DFT results

At the PBEsol+DMFT at 600 K with a fixed double counting, paramagnetic level, Na2Co3Ni9As7 (P-6) (double counting: fixed, kelvin: 600) shows a gap in the paramagnetic DMFT spectral function of 0.0 eV, a m*/m_DFT from DMFT of 1.6, a DMFT electronic specific heat coefficient per formula unit of 42.7 mJ/(mol K²), a DMFT long-time local moment along one axis in the paramagnetic state, maximum over sites of 0.5 μ_B and a maximum DMFT instantaneous local moment √⟨m_z²⟩ of 1.51 μ_B.